Calculations on a surface Zn atom (bonded to 2 F and 2 O, and to F of the adsorbate; 1.3 Å below the adsorbate-free surface's top heavy atom) beside reacted XeF2 (split into FXe (on O) and F (on Zn)) on fluorinated wurtzite-phase ZnO(10-10) carrying 11.9 F/nm² (coverage 0.75 per nm²) with HSE06 ΔSCF on r²SCAN+rVV10 geometries (remark: its lab check passed, but had no case like this; the surface is metastable, as it has a lower form; other products may be lower) yield a zinc 2p3/2 core-electron binding energy shift (ΔCEBE) from the same level in the substrate of 0.73 eV.